crystal, case, method, remark, result
amorphous SiO2 with 4.1 OH per nm², "etch step (*O)3Si(OH) + HF(g) → (*O)2SiF(OH) + *OH (HF breaking the Si-O back bond, with a neighbouring group of the surface as the proton's relay), at a site where one Si atom starts bonded to O at 1.60, O at 1.63, O at 1.64, O at 1.64 Å, 1.45 nm² cell", ωB97M-V//r²SCAN+rVV10 with a CCSD(T) cluster correction, "not checked against measurements; one patch of a glass that a learned potential made; one site of one small amorphous model; the surface is metastable, as it has a lower form", "adsorption energy of the reactant in the initial state, negative when bound -0.57 eV"
Si(001)-(2×1):Cl at an in-plane strain of +1.5%, "reaction GeH4(g) + Cl* → H* + GeH3Cl(g) (exchange with a surface group; the two bonds swap partners) at a surface Si atom, 2.44 nm² cell", ωB97M-V//r²SCAN+rVV10 with a CCSD(T) cluster correction, not checked against measurements, "ΔE_ads before reaction (negative if bound) -0.16 eV; reaction energy ΔE, separated reactants → separated products 0.25 eV; energy of the adsorbed products relative to the separated reactants, before desorption 0.02 eV; desorption energy of the gaseous product 0.23 eV"
β-Si3N4(0001) with 6.0 NH2 and 6.0 NH per nm², "etch step (*N)2(*NH)SiF + H2S(g) → (*N)2SiF(SH)···*NH2 (H2S adding across the Si-N back bond (to *NH)), 1.50 nm² cell", RPBE//r²SCAN+rVV10, not checked against measurements, energy of adsorption before reaction (negative = favourable) 0.01 eV; energy of the product state with respect to the non-interacting reactants 1.67 eV
"Si0.5Ge0.5(100), with OH on each dimer's Si and H on its Ge, on alternate sides of the row", "etch step (*Ge)2(*GeH)Si(OH) + HF(g) → (*Ge)2(*GeH)SiF + H2O(g) (HF replacing OH), at the Si that starts bonded to O at 1.66, Ge at 2.39, Ge at 2.39 and Ge at 2.46 Å, whose 1.66 Å bond breaks, 1.22 nm² cell", HSE06-D3(BJ)//r²SCAN+rVV10 with a ωB97M-V cluster correction, not checked against measurements; one random arrangement of the alloy, energy of adsorption before reaction (negative = favourable) -0.61 eV; overall reaction energy (isolated reactants to isolated products) -0.39 eV; reaction energy before product desorption (relative to isolated reactants) -0.83 eV; desorption energy of the gas-phase product 0.44 eV
clean GaAs(110), "reaction Al(CH3)3(g) → Al(CH3)2* + CH3* (dissociative adsorption; Al(CH3)2 goes to the As atom and CH3 to the Ga atom) at two bonded surface atoms (bare Ga and bare As), 1.35 nm² cell", r²SCAN+rVV10, not checked against measurements, "ΔE_ads before reaction (negative if bound) -1.23 eV; overall reaction energy, from the separated reactants to the product -1.31 eV"
Ge(110) surface with all other surface sites capped by H, "reaction AsH2C(CH3)3(g) → AsHC(CH3)3* + H* (dissociative adsorption) at two bonded surface atoms (bare Ge and bare Ge), 1.36 nm² cell", RPBE//r²SCAN+rVV10, not checked against measurements, "ΔE_ads before reaction (negative if bound) -0.04 eV; overall reaction energy, from the separated reactants to the product -0.43 eV"
H-covered Si(001)-(2×1) whose reaction site has one P atom directly underneath, "reaction SiCl2(g) + H* → SiHCl2* (insertion in a surface bond) at a surface Si atom, 2.36 nm² cell", r²SCAN+rVV10, not checked against measurements, ΔE_ads before reaction (negative if bound) -0.61 eV
4H-SiC(000-1) with all other sites capped by H, "reaction BH3(g) → BH2* + H* (dissociative adsorption) at two neighbouring top atoms (bare C and bare C), 0.98 nm² cell", RPBE//r²SCAN+rVV10, not checked against measurements, "ΔE_ads before reaction (negative if bound) -1.09 eV; overall reaction energy, from the separated reactants to the product -4.09 eV"
hydroxylated monoclinic HfO2 (-111) surface with 2.3 terminal OH/nm² and 2.3 bridging OH/nm², "etch step *Hf + *OH + HCl(g) → *Hf-Cl + H2O(g) (HCl turning OH into H2O), 1.31 nm² cell", rev-vdW-DF2//r²SCAN+rVV10, not checked against measurements, "adsorption energy of the reactant in the initial state, negative when bound -0.51 eV; reaction energy from the separated reactants to the separated products, at the best site found -0.41 eV"
"hydroxylated α-Al2O3(0001), with 15.3 bridging OH per nm²", "reaction O-H* + MoF6 → O-MoF5* + HF (first ligand exchange), 1.37 nm² cell", r²SCAN+rVV10, not checked against measurements, "ΔE_ads before reaction (negative if bound) -0.86 eV; reaction energy ΔE, separated reactants → separated products -0.72 eV; energy of the adsorbed products relative to the separated reactants, before desorption -1.42 eV; desorption energy of the gaseous product 0.70 eV"
(111)-oriented CaF2 surface, "ligand transfer F* + Al(CH3)3 → CH3* + AlF(CH3)2, which hands CH3 to a top Ca atom (originally bonded to 7 F), 1.52 nm² cell", rev-vdW-DF2//r²SCAN+rVV10, not checked against measurements, "adsorption energy of the reactant in the initial state, negative when bound -1.26 eV"